HfTi5Ga4 (P4/m) / PET-OMat-S (machine-learned potential) / Hill-averaged shear modulus G$_H$ 64.76 GPa / Hill-averaged Young's modulus 163.7 GPa / C$_{11}$ 214.1 GPa / C$_{12}$ 54.00 GPa / C$_{13}$ 96.78 GPa / C$_{33}$ 130.1 GPa
ordered In$_{0.5}$Ga$_{0.5}$Te (P3m1) / MACE-MPA-0+D3(BJ) (machine-learned potential) / Hill-averaged shear modulus G$_H$ 14.78 GPa / Hill-averaged Young's modulus 36.60 GPa / C$_{11}$ 58.74 GPa / C$_{12}$ 22.03 GPa / C$_{13}$ 8.15 GPa / C$_{33}$ 31.15 GPa
barium strontium rhodium oxide BaSr$_2$RhO$_5$ (Immm) / PET-MAD-S 1.6 (machine-learned potential) / Hill-averaged shear modulus G$_H$ 57.24 GPa / Hill-averaged Young's modulus 146.7 GPa / ν$_{VRH}$ 0.281 / v$_L$ (polycrystal) 5.567 km/s / aggregate shear-wave velocity V$_S$ 3.072 km/s / Debye temperature from elastic wave velocities 412.6 K
TaAu3 (P-6m2) / PET-OMat-S (machine-learned potential) / Hill-averaged shear modulus G$_H$ 29.85 GPa / Hill-averaged Young's modulus 83.90 GPa / C$_{11}$ 174.1 GPa / C$_{12}$ 136.8 GPa / C$_{13}$ 119.6 GPa / C$_{33}$ 237.9 GPa
Cu$_2$HgSiSSe$_3$ (Cm) / PET-OMat-S (machine-learned potential) / Hill-averaged shear modulus G$_H$ 22.86 GPa / Hill-averaged Young's modulus 60.92 GPa / ν$_{VRH}$ 0.333 / v$_L$ (polycrystal) 3.955 km/s / aggregate shear-wave velocity V$_S$ 1.981 km/s / Debye temperature from elastic wave velocities 235.2 K
ordered Mg$_{0.125}$Cd$_{0.875}$S$_{0.625}$Se$_{0.375}$ (P3m1) / SevenNet-0 (machine-learned potential) / Hill-averaged shear modulus G$_H$ 14.12 GPa / Hill-averaged Young's modulus 38.58 GPa / C$_{11}$ 66.70 GPa / C$_{12}$ 41.12 GPa / C$_{13}$ 34.20 GPa / C$_{33}$ 81.04 GPa
Ba-Bi compound BaBi$_2$ (Fd$\bar{3}$m) / MACE-MPA-0 (machine-learned potential) / Hill-averaged shear modulus G$_H$ 4.93 GPa / Hill-averaged Young's modulus 14.11 GPa / relative total energy (P21/m phase taken as zero) 73.44 meV per atom / ν$_{VRH}$ 0.430 / v$_L$ (polycrystal) 2.210 km/s / aggregate shear-wave velocity V$_S$ 0.774 km/s
ordered HgS$_{0.25}$Se$_{0.5}$Te$_{0.25}$ (I$\bar{4}$2m) / Stillinger-Weber (force field) / Hill-averaged shear modulus G$_H$ 18.43 GPa / Hill-averaged Young's modulus 49.50 GPa / highest zone-center phonon frequency of the computed cell 332.1 1/cm / total-energy difference E − E(ordered P$\bar{4}$m2) -0.494 meV per atom / ν$_{VRH}$ 0.343 / v$_L$ (polycrystal) 3.082 km/s